First-principles data

Task: estimate the GFN1-xTB (tight binding) result for Pt2SnZrS8 [C2/m].
Answer: volume 20 Å³ per atom

Task: estimate the LDA (VWN) result for TiSiC2 [R3m] (cell parameters taken from ZrSiC2) (remark: doubtful).
Answer: mean electron mass 0.80 electron masses